First-principles data

Crystal & Symmetry & Case & Theory & Remark & Result \\
\hline
CuMnO2 & P-1 & +1% strain applied along the [100] axis & vdW-DF2 & - & m_e* 1.14 mₑ \\
LaFeSi & P4/nmm & - & PBEsol & - & mean atomic volume 19.2 Å³/atom \\
BaCoSn3 & I4mm & [110], [001] shear strain component = +1.2% & OFR2 & - & DOS within ~0.2 eV of E_F 0.533 states/eV per atom \\
HfTiO4 & Pm & keeping the HfZrO4 lattice & HSE06 & doubtful & m_e* 1.98 mₑ \\
Mn2Co3NiAu2N & Fmm2 & -1.5% isotropic strain within the (001) plane & r2SCAN & - & longest Co–neighbour distance in the first coordination sphere 2.020 Å; lattice strain perpendicular to the (001) planes 1.454 % \\
Li2TlGaSe4 & Aem2 & - & LDA & doubtful: it includes the strain energy of another functional's geometry & total energy with respect to the I-4-ordered phase 29.26 meV atom⁻¹ \\
Y4Ir3Au & P4/mmm & +3% strain applied along the [100] axis & HSE06 & - & theoretical energy band gap 0.00 eV \\
Co2Cu7Sn3 & Imm2 & - & r2SCAN & - & magnetization M 0.20 μ_B/atom \\